First-principles data

| Compound | Symmetry | Case | Method | Electron effective mass [m0] |
|---|---|---|---|---|
| ordered Ga0.8In0.2P0.8As0.2 | #160 | - | LDA | 0.11 |
| LuLaMgO4 | #107 | - | PBEsol | 0.54 |
| Cd5PbSe6 | #156 | - | PBE | 0.16 |
| Ge5SiN8 | R-3m | -3.6% uniaxial strain along [1-100], other dimensions held | r2SCAN | 0.35 |